Computed values

Q: What does r2SCAN+U give for MgVP$_2$O$_7$ (P$\bar{1}$, No. 2)?
A: The calculated least direct gap is 3.32 eV.

Q: What does r2SCAN give for Cu6InGa (Pmm2)?
A: The unscreened plasma energy of free electrons is 8.14 eV, the least unscreened plasma energy over polarisations is 7.64 eV, the lowest plasmon is 12.94 eV, the plasmonic quality −ε1/ε2 at 633 nm is 3.4, the sunlight absorbed by an opaque piece is 21 % and the daylight through a 10 nm film is 57 %.

Task: estimate the r2SCAN shifted to the HSE06 gap result for NaTaS2 (P63/mmc).
Answer: refractive index at 589 nm (across c) 4.84 and refractive index at 589 nm (along c) 2.92

Q: What does r2SCAN give for Hf$_3$Zr$_4$P$_8$ (C2/m, No. 12)?
A: The colour CIELAB (L*) is 69, the colour CIELAB (a*) is 5, the colour CIELAB (b*) is 6 and the colour CIELAB (C*) is 8.

Q: What does r2SCAN give for Ni$_5$Ga$_2$Al (Cmmm, No. 65)?
A: The unscreened plasma energy of free electrons is 4.19 eV, the least unscreened plasma energy over polarisations is 3.40 eV, the lowest plasmon is 18.36 eV, the plasmonic quality −ε1/ε2 at 633 nm is 0.59, the sunlight absorbed by an opaque piece is 38 % and the daylight through a 10 nm film is 30 %.

Q: What does r2SCAN+U give for quadruple perovskite PrMn$_7$O$_{12}$ (C2/m, No. 12)?
A: The resistivity times mean free path along worst axis is 57.3 ×10⁻¹⁶ Ω m² and the spin polarisation of current is 100 %.

Task: estimate the r2SCAN+rVV10 result for LaS$_2$Br$_2$ (C2/m, No. 12).
Answer: mean electron mass 9.10 m_e

Task: estimate the r2SCAN+U result for Rb$_2$Cr$_3$MoF$_{12}$ (C2/m, No. 12).
Answer: mean Bader basin volume (Rb) 29.9 Å³, mean Bader basin volume (Cr) 9.3 Å³, mean Bader basin volume (Mo) 13.1 Å³ and mean Bader basin volume (F) 15.4 Å³